Simulation summary

moissanite-6H (silicon carbide) (+1.5% shear strain between [1-100] and [11-20]) was studied in hybrid DFT (HSE06), where its mean NN distance equals 1.876 Å, its shortest C nearest-neighbour distance equals 1.875 Å and its maximum distance from C to its first-shell neighbors equals 1.889 Å. Sr2AgTl intermetallic (P21/m) (on the lattice of Sr2AgAl) was studied in DFT (r2SCAN), where its mean NN distance equals 3.052 Å and its average Tl-site bond length (2 nearest neighbors) equals 2.840 Å. Within DFT (r2SCAN), LiMnAu4Zn2 intermetallic (P4/mmm) (on the lattice of MnFeAu4Zn2) is found to have a mean NN distance of 2.727 Å and an average Li-site bond length (8 nearest neighbors) of 2.717 Å. Sr2AuAl (R3m) (on the lattice of Sr2RhAl) was studied in DFT (r2SCAN), where its mean NN distance equals 2.921 Å and its average Au-site bond length (3 nearest neighbors) equals 2.472 Å.